First-principles data

wurtzite Al0.75Sc0.25N with Y on 16.7% of the cation sites, (0001) film at 0% biaxial strain, one quasi-random Al28Sc12Y8N48 cell, uniform polarization reversal through the layered hexagonal structure
functional: DFT (LDA)
spontaneous polarization (half the charge switched along c): 97.6 μC/cm²

O-terminated TiN(111) with 1 ML O on the sites of the next N layer and H on 1/3 of the O atoms, reaction C5H13O3Si* + H* → C5H14O3Si at a full inhibitor layer of trimethoxy(propyl)silane (bound by Si(nPr)(OMe)3 + H* → SiC5H13O2* + CH4O; 1.8 per nm²), 1.62 nm² cell
functional: transition-state theory on r2SCAN+rVV10
remark: this method missed its lab check on layers' densities and losses; with estimated vibrations
log10 of the net rate per site in s⁻¹, ignoring competing reactions (150 °C): -19.9
log10 of the net rate per site in s⁻¹, ignoring competing reactions (250 °C): -12.2
log10 of the net rate per site in s⁻¹, ignoring competing reactions (350 °C): -7.1
log10 of the net rate per site in s⁻¹, ignoring competing reactions (450 °C): -3.4

amorphous In-Ga oxide (In:Ga = 1:1), Ga atom (bonded to 4 O; 3.48 Å from the defect) at an O vacancy (charge 0; the missing O was bonded to 3 In; nearest metals In at 1.7 Å, In at 1.9 Å, In at 2.6 Å, Ga at 3.4 Å and Ga at 3.5 Å)
functional: DFT-r2SCAN
remark: such values missed their lab check; a learned potential made the glass
quadrupole coupling C_Q of ⁷¹Ga: 24.8 MHz
field-gradient asymmetry η: 0.54

dissociation of adsorbed SiHN(CH$_{3}$)$_{2}$ into adsorbed SiN(CH$_{3}$)$_{2}$ and adsorbed H on the Ru/Si-terminated (110) surface of CsCl-type RuSi
functional: rev-vdW-DF2
Si-H distance in the transition state (breaking bond): 3.39 Å
magnitude of the transition state's imaginary frequency (rigid slab): 486 cm-1
net Bader charge on the adsorbate in the transition state: 0.45 e
zero-point correction to the forward barrier: -0.10 eV

pristine Mo(110), reaction MoO2Cl2 → MoO2Cl* + Cl* at a full inhibitor layer of hexafluoroacetylacetone (enol) (bound by Hhfac → C5HO2F6* + ½ H2; 2.6 per nm²), less one molecule per cell,, 1.54 nm² cell, gas at 10 Pa
functional: transition-state theory on r2SCAN+rVV10
remark: not checked against measurements; the product can fall back, so it assumes a further step that takes 1 s; with estimated vibrations
log10 of the net rate per site in s⁻¹, ignoring competing reactions (250 °C): 1.0
log10 of the net rate per site in s⁻¹, ignoring competing reactions (400 °C): 0.8
log10 of the net rate per site in s⁻¹, ignoring competing reactions (550 °C): 0.7

gaseous C2H5⁺, singlet, cation of: ethyl radical
functional: ωB97X-D3(BJ)
zero-point energy: 1.660 eV
lowest harmonic wavenumber: 618 cm-1
highest harmonic wavenumber: 3267 cm-1

amorphous SiO$_{2}$ with 4.1 OH/nm², reaction [C2H3O2]* + Ru(acac)3 → acac* + [C2H3O2]Ru(acac)2 (Ru(acac)3 = tris(acetylacetonato)ruthenium) at a full inhibitor layer of acetic acid (bound by AcOH + OH* → C2H3O2* + H2O; 3.4 per nm²), less one molecule per cell,, 1.45 nm² cell, gas at 10 Pa
functional: transition-state theory on rev-vdW-DF2//r2SCAN+rVV10
remark: not checked against measurements; crowded by its periodic images; one patch of a glass that a learned potential made; the slab has a lower form; with estimated vibrations
log10 of the net rate per site in s⁻¹, ignoring competing reactions (150 °C): -20.9
log10 of the net rate per site in s⁻¹, ignoring competing reactions (250 °C): -17.8
log10 of the net rate per site in s⁻¹, ignoring competing reactions (350 °C): -15.7

amorphous HfO$_{2}$ with 6.7 OH/nm², reaction [C2H5O]* + MoCl5 → Cl* + [C2H5O]MoCl4 at a full inhibitor layer of ethanol (bound by EtOH + OH* → C2H5O* + H2O; 5.9 per nm²), 1.19 nm² cell
functional: r2SCAN+rVV10
remark: not checked against measurements; one patch of a glass that a learned potential made
reaction energy (from the separated reactants to the adsorbed products): -1.45 eV
reaction energy (from the separated reactants to the separated products): -0.57 eV

ring cleavage of surface-bound cyclo[CCHCH(O)CHCHCH] to give the open-chain species CHCCHCHCHCHO* on Ru(0001)
functional: r2SCAN+rVV10//rev-vdW-DF2
remark: not checked against measurements
reaction energy (each species adsorbed separately): -0.77 eV

Si(110):H with one Si–H bond per top-layer atom, reaction Si-H* + PCl3 → Si-PCl2* + HCl, 1.25 nm² cell
functional: HSE06-D3(BJ)//r2SCAN+rVV10
remark: not checked against measurements
reaction energy (from the separated reactants to the adsorbed products): -0.51 eV
reaction energy (from the separated reactants to the separated products): -0.24 eV
desorption energy of the gaseous product: 0.27 eV

*Si$_{3}$H$_{8}$ → *SiH$_{3}$SiHSiH$_{3}$ + *H on C54-TiSi$_{2}$(111) (Si-terminated)
functional: harmonic transition-state theory on RPBE//rev-vdW-DF2
remark: it probably has a faster way to split
log10 of the backward rate constant in s⁻¹ (300 °C, per site at unit coverages): 8.0
log10 of the reaction probability per collision from the gas (300 °C): -8.9

MFM capacitor at V = 0 (film: Pca21 Hf$_{0.5}$Zr$_{0.5}$O$_{2}$ (001), both electrodes: Mo (110)), 8 cation planes thick, ordered alloy, bcc Mo strained to fit the film, abrupt single-domain model, polarization counted from cubic fluorite, with 1/2 O removed and 1/2 F added for each outermost cation at its top interface, polarized toward the top interface
functional: RPBE on r2SCAN+rVV10 geometries
remark: the same calculation in HSE06 missed its lab check
electron barrier (interface that the polarization points away from): 1.47 eV
electron barrier (interface that the polarization points toward): 1.34 eV
hole barrier (interface that the polarization points away from): 2.68 eV
hole barrier (interface that the polarization points toward): 2.82 eV

MoNiP$_{8}$ [No. 163], r2SCAN structure
functional: r2SCAN + SOC + Boltzmann transport with a constant mean free path
remark: not checked against measurements
transverse orbital magnetoresistance Δρ/ρ (averaged over three axes, with field times mean free path at 100 T nm): 5.4 %
transverse orbital magnetoresistance Δρ/ρ (averaged over three axes, with field times mean free path at 1000 T nm): 140 %
longitudinal orbital magnetoresistance Δρ/ρ (averaged over three axes, with field times mean free path at 100 T nm): 2.8 %
longitudinal orbital magnetoresistance Δρ/ρ (averaged over three axes, with field times mean free path at 1000 T nm): 43 %

interstitial O atom in the vicinity of the a-Al$_{2}$O$_{3}$/a-InGaZnO$_{4}$ interface, 1.5 Å into the amorphous InGaZnO4 from interface 1, bonded to 1 O at charge +2, bonded to 1 Al + 1 Ga at charge -2
functional: DFT-HSE06
remark: one site in one model
net spin moment (charge state +2): 2 μB
length of the O atom's shortest bond, to O (charge state +2): 1.198 Å
intrinsic atomic orbital (IAO) charge of the O atom (charge state +2): 0.18 e
largest Hirshfeld spin of one atom, on O (charge state +2): 1.05 μB

ZnO, N at the O position, net spin 2 μB at charge +1 and 1 μB at charge 0
functional: HISS
remark: one charge is never the lowest (negative U); such barriers missed their lab check, and real ones can be far lower
Marcus capture barrier (electron capture at charge +1): 0.57 eV
classical capture barrier from the configuration-coordinate curves (hole capture at charge 0): 0.00 eV
Marcus capture barrier (hole capture at charge 0): 0.01 eV

SiC [No. 186], one Te atom in place of Si at a (4,4) stacking fault (quadruple Shockley type) on the (0001) plane, 4H polytype, Zhdanov numbers counted towards the Si face, charge 0
functional: r2SCAN (VASP)
remark: not checked against measurements
segregation energy (on the site nearest the fault plane, negative if bound, from the bulk's hexagonal site): -0.155 eV
segregation energy (on the lowest site near the fault, negative if bound, from the bulk's hexagonal site): -0.307 eV